{"compound": "TlLaSnCl6", "space_group": "P3", "method": "DFT (r2SCAN)", "high-frequency dielectric constant ε∞ (r2SCAN)": 4.36}
{"compound": "LiTi6Nb3O20", "space_group": "Cmm2", "method": "an independent-particle absorption spectrum (r2SCAN, shifted to HSE06's gap)", "birefringence Δn at 589 nm": 0.218, "refractive index at 589 nm": 2.48, "calculated optical absorption edge minus bandgap [eV]": 0.56}